Calculated properties

| compound | case | functional | remark | result |
|---|---|---|---|---|
| bare TiN(100) | reaction Ru(EtCp)2 → C14H17Ru* + H* (by C-H scission, on the surface's metal atoms; Ru(EtCp)2 = bis(ethylcyclopentadienyl)ruthenium) at a full inhibitor layer of N,N-dimethylaniline (bound by PhNMe2 → C8H10N* + ½ H2; 2.2 per nm²), 1.78 nm² cell | optB88-vdW//r2SCAN+rVV10 | not checked against measurements; a higher saddle may lie on the way | TS energy relative to separated reactants 2.25 eV; shift of the transition-state energy by the inhibitor, inhibited less uninhibited surface, each at its best site 2.04 eV |
| bare Ru(0001) | reaction MoCl5 → MoCl4* + Cl* at a full inhibitor layer of bis(dimethylamino)dimethylsilane (bound by SiMe2(NMe2)2 → SiC6H17N2* + ½ H2; 1.9 per nm²), 1.57 nm² cell | rev-vdW-DF2//r2SCAN+rVV10 | not checked against measurements; an unconfirmed saddle; the inhibitors move aside, over an unknown barrier | TS energy relative to separated reactants -3.91 eV; shift of the transition-state energy by the inhibitor, inhibited less uninhibited surface, each at its best site 1.17 eV |
| bare copper(111) | reaction Zr(NMe2)4 → C8H23N4Zr* + H* (by C-H scission; Zr(NMe2)4 = tetrakis(dimethylamido)zirconium) at a full inhibitor layer of butanethiol (bound by BuSH → C4H9S* + ½ H2; 6.1 per nm²), less one molecule per cell,, 1.48 nm² surface unit cell | optB88-vdW//r2SCAN+rVV10 | not checked against measurements | TS energy relative to separated reactants 1.65 eV; barrier height measured from the adsorbed state 2.56 eV; shift of the transition-state energy by the inhibitor, inhibited less uninhibited surface, each at its best site 2.51 eV |
| a-TiO2 (4.1 OH/nm²) | reaction O-[C4H12NSi]* + Ru(EtCp)2 → O-Ru(EtCp)* + [C4H12NSi]EtCp* (Ru(EtCp)2 = bis(ethylcyclopentadienyl)ruthenium) at a full inhibitor layer of bis(dimethylamino)dimethylsilane (bound by SiMe2(NMe2)2 + H* → SiC4H12N* + C2H7N; 2.0 per nm²), less one molecule per cell,, 1.46 nm² surface unit cell | r2SCAN+rVV10 | not checked against measurements; an unconfirmed saddle; one patch of a glass that a learned potential made | TS energy relative to separated reactants 2.66 eV; barrier height measured from the adsorbed state 3.67 eV |
| Cu2O(100) with 5.6 bridging OH/nm² (model of native copper oxide) | reaction Ru(tmm)(CO)3 → Ru(tmm)(CO)2* + CO (Ru(tmm)(CO)3 = tricarbonyl(trimethylenemethane)ruthenium) at a full inhibitor layer of acetylacetone (enol) (bound by Hacac + OH* → C5H7O2* + H2O; 2.8 per nm²), 1.43 nm² surface unit cell | optB88-vdW//r2SCAN+rVV10 | not checked against measurements; a higher saddle may lie on the way; from a constrained structure, not a true saddle; the constraint may raise the top | TS energy relative to separated reactants 2.63 eV; barrier height measured from the adsorbed state 3.19 eV; shift of the transition-state energy by the inhibitor, inhibited less uninhibited surface, each at its best site 1.97 eV |
| bare Mo(110) | reaction Mo(MeCp)(CO)2(NO) → Mo(MeCp)(CO)2* + NO* (Mo(MeCp)(CO)2(NO) = dicarbonyl(methylcyclopentadienyl)(nitrosyl)molybdenum), 1.12 nm² cell | r2SCAN+rVV10 | this method missed its lab check on barriers | TS energy relative to separated reactants -5.02 eV |
| a-Al2O3 (7.2 OH/nm²) | reaction O-H* + Ru(cymene)(chd) → O-Ru(cymene)(chd·H)* (Ru(cymene)(chd) = (1,3-cyclohexadiene)(p-cymene)ruthenium), 1.11 nm² surface unit cell | r2SCAN+rVV10 | this method missed its lab check on barriers; a lower path may exist; crowded by its periodic images; one patch of a glass that a learned potential made; the saddle may be that of another motion; the slab has a lower form | TS energy relative to separated reactants -0.25 eV |
| amorphous SiOCN with 11% H (modelled as Si40O40N18C10H14) | reaction Si-O + H2O → Si-OH + H-O of one molecule with one Si-O bond, at one 1.68 Å bond picked for a low transition state, with the attacked Si bonded to 2 O and 2 C, and the leaving O to 2 Si at an angle of 133° to the bond | rev-vdW-DF2 on r2SCAN+rVV10 geometries | barely checked against measurements; the glass is a bond-switching model; probably about 0.2 eV too low, to judge by coupled cluster on molecules; the attacked bond doesn't fully break | TS energy (relative to the isolated molecule and bare glass) 0.47 eV; activation energy E_a from the lowest-energy pre-reaction state at the bond 0.65 eV |
| H/Si(111) at a coverage of one H on every top-layer Si atom | etch step (*Si)3Si• + BCl3(g) → (*Si)3SiCl + BCl2(g) (the dangling bond taking Cl from BCl3), 1.15 nm² supercell | rev-vdW-DF2//r2SCAN+rVV10 | r2SCAN+rVV10 missed its lab check on barriers; semilocal DFT tends to lower or remove radicals' barriers | barrier height relative to the separated reactants 0.59 eV; transition-state energy relative to the adsorbed products 0.03 eV |
| hydroxylated monoclinic ZrO2(-111) with 4.5 bridging OH nm⁻² | reaction Ru(tmm)(CO)3 → Ru(tmm)(CO)2* + CO (Ru(tmm)(CO)3 = tricarbonyl(trimethylenemethane)ruthenium) at a full inhibitor layer of butanal (bound by butanal + H* → C4H9O*; 3.0 per nm²), less one molecule per cell,, 1.33 nm² surface unit cell | ωB97M-V//r2SCAN+rVV10 | not checked against measurements | TS energy relative to separated reactants 0.81 eV; barrier height measured from the adsorbed state 1.88 eV; shift of the transition-state energy by the inhibitor, inhibited less uninhibited surface, each at its best site 0.12 eV; ΔE_r for forming the adsorbed products from the non-interacting reactants 0.54 eV; reaction energy to the fully separated products, referenced to the separated reactants 0.43 eV |
| methylated amorphous SiO2 (a model of SiOCH), with 2.8 Si-CH3 and 1.4 OH per nm² | reaction Ru(acac)2(CO)2 → Ru(acac)2(CO)* + CO (Ru(acac)2(CO)2 = bis(acetylacetonato)dicarbonylruthenium) at a full inhibitor layer of (dimethylamino)trimethylsilane (bound by SiMe3(NMe2) + H* → SiC3H9* + C2H7N; 0.7 per nm²), 1.45 nm² cell | r2SCAN+rVV10 | not checked against measurements; one patch of a glass that a learned potential made; the slab may have a lower form | TS energy relative to separated reactants 1.29 eV; barrier height measured from the adsorbed state 2.25 eV; shift of the transition-state energy by the inhibitor, inhibited less uninhibited surface, each at its best site 0.49 eV; ΔE_r for forming the adsorbed products from the non-interacting reactants 1.13 eV; reaction energy to the fully separated products, referenced to the separated reactants 1.36 eV |
| bare tungsten(110) | reaction [C4H7O]* + Ru(tmm)(CO)3 → [C4H7O]Ru(tmm)(CO)2* + CO (Ru(tmm)(CO)3 = tricarbonyl(trimethylenemethane)ruthenium) at a full inhibitor layer of butanal (bound by butanal → C4H7O* + ½ H2; 4.0 per nm²), less one molecule per cell,, 1.48 nm² surface unit cell | r2SCAN+rVV10 | not checked against measurements; from a constrained structure, not a true saddle | TS energy relative to separated reactants -0.21 eV; barrier height measured from the adsorbed state 0.71 eV |